Calculated properties

When the Σ11 (332)/[1-10] symmetrical tilt grain boundary in fcc rhodium is calculated with r2SCAN (remark: this method missed its lab check), the grain boundary energy is 1.194 J/m² and the excess volume per area is 0.24 Å.

We ran CCSD(T)//PBE0-D3(BJ) on the gas-phase reaction SeH2 + H2O → SeH(OH) + H2 (remark: not checked against measurements; the barrier from the reactants' complex may be much higher) and found that its activation enthalpy at 298 K (one step, from separated reactants) is 379.0 kJ/mol.

We ran r2SCAN on a Ga atom (bonded to 4 O; 2.76 Å from the defect) at an O vacancy (charge +2; the missing O was bonded to 3 Ga; nearest metals Ga at 2.2 Å, Ga at 2.2 Å, Ga at 2.8 Å, Ga at 3.3 Å and Zn at 3.4 Å) in amorphous GaZnO_x (Ga/Zn = 2/1) (remark: not checked against measurements; a learned potential made the glass; includes a lasting rearrangement of the glass; without the cell's charged background, about 0.2 eV higher per unit of positive charge; with the core hole its sign may differ) and found that its initial-state Ga 1s binding-energy shift (relative to its element's mean in the defect-free film) is 0.37 eV and its initial-state Ga 1s binding-energy shift (relative to the same atom without the defect) is 0.16 eV.

When the gas-phase dissociation AlMe2(NH3) → AlMe(NH3) + CH3 is calculated with ωB97M-V//ωB97X-D3(BJ) (remark: not checked against measurements), the bond dissociation energy at 0 K is 2.18 eV.